Al1 As1 In4 P4 (space group No. 119) (at 1 gigapascals) was studied in HSE06 hybrid DFT, where its calculated minimum direct energy gap equals 1.591 eV. Within HSE06 hybrid DFT, Ag1 Al1 Cd2 Te4 (space group No. 121) (at 6 gigapascals) is found to have a calculated minimum direct energy gap of 2.176 eV. F1 K2 O3 Sb1 (space group No. 107) was studied in HISS, where its calculated minimum direct energy gap equals 4.322 eV. Al2 C2 Sr1 (space group No. 164) was studied in MN12-SX, where its calculated minimum direct energy gap equals 2.005 eV. Al1 As2 Ga2 P1 (space group No. 119) (at 2 gigapascals) was studied in B3PW91, where its calculated minimum direct energy gap equals 2.625 eV. Within HSE06 hybrid DFT, Sr2AgP (space group R-3m) is found to have a calculated minimum direct energy gap of 1.296 eV. BaSe2 (barium diselenide) (space group No. 140) was studied in HSE06 hybrid DFT, where its calculated minimum direct energy gap equals 2.375 eV. Ag1 Cl6 Ta1 (space group No. 148) (at 1.5 gigapascals) was studied in HISS, where its calculated minimum direct energy gap equals 3.732 eV.